First-principles data

## bare W(110) vs. amorphous Si3N4 (4.3 nm⁻² NH2, 4.3 nm⁻² NH), initial uptake of MoCl5 after the inhibitor 1,2,4-triazole (100 Pa; a full layer wherever it stays), precursor pressure of 10 Pa
transition-state theory on optB88-vdW//r²SCAN+rVV10 (no better than guessing on published processes) results
remark: r2SCAN+rVV10 missed its lab check on sticking probabilities; first steps on ideal surfaces, not a film's selectivity; one patch of a glass that a learned potential made; the slab has a lower form; this approach missed its lab check on selectivity; uptake on Si3N4 may be too high; uptake on W(110) may be too high
log10 of the ratio of the uptake rate on W(110) to that on Si3N4 at 250 °C: 0.0